Computed values

formula	space group	functional	Im ε_inter at ħω = 3 eV	Im ε_inter at ħω = 5 eV
Nb2WCo9	P4/mmm	r²SCAN	28	7.7